Computed values

Ba8Zr3Sb4O24 in I4/mmm, tetragonal
functional: hybrid DFT (HSE06)
calculated band gap Eg: 5.10 eV